Simulation summary

crystal; space group; system; method; remark; result; experiment
ScAl3N4; P-43m; -; GGA-PBE; -; "theoretical density 3.252 g cm⁻³; average distance from each atom to its closest neighbor 1.946 Å; a-axis length 4.529 Å; ⟨d⟩ from the Sc site to its 4 NNs 2.063 Å"; -
Hf2VS3Te3; Cm; -; rev-vdW-DF2; doubtful; "theoretical density 6.816 g cm⁻³; average distance from each atom to its closest neighbor 2.566 Å; a-axis length 18.84 Å; b lattice parameter 3.621 Å; unit-cell parameter c 6.334 Å; β angle of the conventional unit cell 90.07 degrees"; -
ZnSnSeTe; P-6m2; -; r2SCAN+D3(BJ); -; "theoretical density 4.724 g cm⁻³; average distance from each atom to its closest neighbor 2.646 Å; a-axis length 4.195 Å; unit-cell parameter c 18.02 Å; ⟨d⟩ from the Zn site to its 3 NNs 2.497 Å"; -
CsLiTaNbO6; R3m; -; GGA-PBEsol; -; "theoretical density 6.316 g cm⁻³; average distance from each atom to its closest neighbor 1.997 Å; a-axis length 5.695 Å; unit-cell parameter c 14.31 Å; ⟨d⟩ from the Cs site to its 12 NNs 2.877 Å"; -
Sn7SSe3Te3; Cm; -; r²SCAN; -; "theoretical density 5.907 g cm⁻³; average distance from each atom to its closest neighbor 2.850 Å; a-axis length 14.08 Å; b lattice parameter 6.192 Å; unit-cell parameter c 9.700 Å; β angle of the conventional unit cell 99.83 degrees"; -
V2S3Se; P-6m2; P-6m2 order with 20% unlike pairs; PBE+D3(BJ); -; "theoretical density 4.474 g cm⁻³; average distance from each atom to its closest neighbor 2.361 Å; a-axis length 3.173 Å; unit-cell parameter c 23.58 Å"; -
NaRb3H4; Pmmm; -; r²SCAN; -; "theoretical density 2.468 g cm⁻³; average distance from each atom to its closest neighbor 2.771 Å; a-axis length 3.984 Å; b lattice parameter 5.820 Å; unit-cell parameter c 8.226 Å; ⟨d⟩ from the Rb site to its 6 NNs 2.930 Å"; -
Mn2CoNi2; I4mm; -; GGA-PBEsol; doubtful; "theoretical density 9.191 g cm⁻³; average distance from each atom to its closest neighbor 2.432 Å; a-axis length 2.436 Å; unit-cell parameter c 17.43 Å; ⟨d⟩ from the Mn site to its 12 NNs 2.441 Å"; -
TiSiO4; Pmn21; -; r²SCAN; -; "theoretical density 4.254 g cm⁻³; average distance from each atom to its closest neighbor 1.822 Å; a-axis length 2.813 Å; b lattice parameter 8.889 Å; unit-cell parameter c 4.370 Å; ⟨d⟩ from the Ti site to its 6 NNs 1.942 Å"; -
CuNbO3; R3c; -; GGA-PBEsol; -; "theoretical density 6.208 g cm⁻³; average distance from each atom to its closest neighbor 1.950 Å; a-axis length 5.154 Å; unit-cell parameter c 14.27 Å; ⟨d⟩ from the Cu site to its 6 NNs 2.414 Å"; -
Ta3Nb3Sn2; R32; -; GGA-PBEsol; -; "theoretical density 12.08 g cm⁻³; average distance from each atom to its closest neighbor 2.706 Å; a-axis length 7.436 Å; unit-cell parameter c 9.117 Å; ⟨d⟩ from the Sn site to its 12 NNs 2.940 Å"; -
Cu2ZnSnO4; I-4; -; GGA-PBEsol; -; "theoretical density 6.105 g cm⁻³; average distance from each atom to its closest neighbor 2.001 Å; a-axis length 4.698 Å; unit-cell parameter c 9.249 Å; ⟨d⟩ from the O site to its 4 NNs 2.024 Å"; -
potassium hexachlorotungstate(IV); Fm-3m; -; GGA-PBEsol; -; "theoretical density 3.519 g cm⁻³; average distance from each atom to its closest neighbor 2.589 Å; a-axis length 9.641 Å; ⟨d⟩ from the W site to its 6 NNs 2.355 Å"; a = 9.88 Å (K2PtCl6 type)
InGa5AsSb5; Pmm2; -; GGA-PBEsol; -; "theoretical density 5.584 g cm⁻³; average distance from each atom to its closest neighbor 2.624 Å; a-axis length 4.312 Å; b lattice parameter 4.313 Å; unit-cell parameter c 18.34 Å; ⟨d⟩ from the As site to its 4 NNs 2.532 Å"; -
CuBiO2; P4mm; -; PBE+D3(BJ); -; "theoretical density 8.948 g cm⁻³; average distance from each atom to its closest neighbor 2.123 Å; a-axis length 4.055 Å; unit-cell parameter c 3.437 Å; ⟨d⟩ from the Cu site to its 4 NNs 2.052 Å"; -
CrNiTe2; R3m; -; GGA-PBE; -; "theoretical density 5.810 g cm⁻³; average distance from each atom to its closest neighbor 2.540 Å; a-axis length 4.147 Å; unit-cell parameter c 21.07 Å; ⟨d⟩ from the Ni site to its 4 NNs 2.501 Å"; -
Ba3Hf2SnO9; P-3m1; -; GGA-PBEsol; -; "theoretical density 8.012 g cm⁻³; average distance from each atom to its closest neighbor 2.243 Å; a-axis length 5.864 Å; unit-cell parameter c 7.182 Å; ⟨d⟩ from the Ba site to its 3 NNs 2.928 Å"; -
Pd2HgAg; C2/m; -; GGA-PBE; -; "theoretical density 12.54 g cm⁻³; average distance from each atom to its closest neighbor 2.850 Å; a-axis length 9.349 Å; b lattice parameter 2.986 Å; unit-cell parameter c 5.042 Å; β angle of the conventional unit cell 101.1 degrees"; -
Te2SiO6; P21/c; -; GGA-PBEsol; -; "theoretical density 5.154 g cm⁻³; average distance from each atom to its closest neighbor 1.816 Å; a-axis length 5.092 Å; b lattice parameter 6.740 Å; unit-cell parameter c 8.652 Å; β angle of the conventional unit cell 124.6 degrees"; -
TiReS4; P-6m2; -; rev-vdW-DF2; -; "theoretical density 5.488 g cm⁻³; average distance from each atom to its closest neighbor 2.415 Å; a-axis length 3.284 Å; unit-cell parameter c 11.74 Å; ⟨d⟩ from the Ti site to its 6 NNs 2.426 Å"; -
Tl2AgTiF6; Fm-3m; +0.5% biaxial strain in the (001) plane; GGA-PBE; -; "theoretical density 6.030 g cm⁻³; average distance from each atom to its closest neighbor 2.245 Å; minimum first-shell distance around F 1.915 Å; longest center-to-vertex distance in the F coordination polyhedron 1.917 Å; strain perpendicular to the (001) plane -0.420 %"; -
InAlN2; Pna21; -; GGA-PBE; -; "theoretical density 5.409 g cm⁻³; average distance from each atom to its closest neighbor 1.970 Å; a-axis length 5.760 Å; b lattice parameter 6.694 Å; unit-cell parameter c 5.409 Å; closest interatomic contact involving indium 2.166 Å"; -
Pt4B3; C2/c; -; LDA; -; "theoretical density 16.75 g cm⁻³; a-axis length 6.835 Å; b lattice parameter 5.324 Å; unit-cell parameter c 8.979 Å; β angle of the conventional unit cell 99.46 degrees; ⟨d⟩ from the Pt site to its 5 NNs 2.273 Å"; -
cubic perovskite calcium hafnate; -; -; GGA-PBE; -; "theoretical density 6.417 g cm⁻³; average distance from each atom to its closest neighbor 2.220 Å; a-axis length 4.101 Å; ⟨d⟩ from the Hf site to its 6 NNs 2.051 Å"; -